| compound | system | theory | remark | result |
|---|---|---|---|---|
| O vacancy in low-density a-InGaZnO<sub>4</sub> (density 5.24 g/cm³) | 168-atom model no. 7 | HISS + transition-state theory with r²SCAN prefactors | a learned potential made the glass; not checked against measurements; corrected for the glass's own relaxation; a lower path may be missing | E<sub>a</sub>(D) of the defect (q = +2, 100–400 °C) 1.51 eV; log10 D<sub>0</sub> (cm²/s), q = +2, 100–400 °C -0.9 |
| interstitial H in amorphous In-Ga oxide (In:Ga = 1:2) | 180-atom sample no. 5 | HSE06 + transition-state theory with r²SCAN prefactors | a learned potential made the glass; the activation energy is too high, to judge by measurements | E<sub>a</sub>(D) of the defect (q = +1, 100–400 °C) 1.30 eV; log10 D<sub>0</sub> (cm²/s), q = +1, 100–400 °C -0.7 |
| missing oxygen atom in amorphous In-Ga-Zn oxide with In, Ga and Zn in the atomic ratio 5:1:6 | 162-atom model no. 5 | HSE06 (relaxed in HSE06) + transition-state theory with r²SCAN prefactors | a learned potential made the glass; not checked against measurements | E<sub>a</sub>(D) of the defect (q = +2, 100–400 °C) 1.06 eV; log10 D<sub>0</sub> (cm²/s), q = +2, 100–400 °C -1.2 |
| H at an interstitial site in amorphous In-Ga-Zn oxide (In:Ga:Zn = 1:1:4 at. ratio) | mean over samples | r²SCAN + transition-state theory | a learned potential made the glass; the activation energy is too high, to judge by measurements | E<sub>a</sub>(D) of the defect (q = +1, 100–400 °C) 1.10 eV |
| a-In<sub>2</sub>O<sub>3</sub>:H_i | 180-atom model no. 3 | HSE06 + transition-state theory with r²SCAN prefactors | a learned potential made the glass; the activation energy is too high, to judge by measurements | E<sub>a</sub>(D) of the defect (q = +1, 100–400 °C) 1.26 eV; log10 D<sub>0</sub> (cm²/s), q = +1, 100–400 °C -1.6 |
| H at an interstitial site in amorphous In-Ga-Zn oxide (In:Ga:Zn = 1:3:6 at. ratio) | 154-atom model no. 4 | HISS + transition-state theory with r²SCAN prefactors | a learned potential made the glass; the activation energy is too high, to judge by measurements | E<sub>a</sub>(D) of the defect (q = +1, 100–400 °C) 1.21 eV; log10 D<sub>0</sub> (cm²/s), q = +1, 100–400 °C -1.0 |
| amorphous indium zinc oxide (In:Zn = 1:3 in atomic ratio) with interstitial hydrogen | 153-atom model no. 7 | HSE06 + transition-state theory with r²SCAN prefactors | a learned potential made the glass; the activation energy is too high, to judge by measurements | E<sub>a</sub>(D) of the defect (q = +1, 100–400 °C) 1.32 eV; log10 D<sub>0</sub> (cm²/s), q = +1, 100–400 °C -0.3 |
| missing oxygen atom in amorphous In-Ga-Zn oxide with In, Ga and Zn in the atomic ratio 3:1:2 | 168-atom model no. 2 | DD-PBE0 + transition-state theory with r²SCAN prefactors | a learned potential made the glass; not checked against measurements | E<sub>a</sub>(D) of the defect (q = +2, 100–400 °C) 1.43 eV; log10 D<sub>0</sub> (cm²/s), q = +2, 100–400 °C -2.0 |